Simulation summary

Formula, Symmetry, Method, Mean distance from the Cs site to its 11 nearest neighbours [Å]
Cs2Ag2ThS4, C2/m, DFT (r2SCAN), 3.737